Calculated properties

CsTbTeCl2 (space group P4/mbm), (100) surface by r²SCAN+rVV10 (remark: 4f levels left out) → semilocal electron affinity 3.37 eV, semilocal ionisation energy 5.27 eV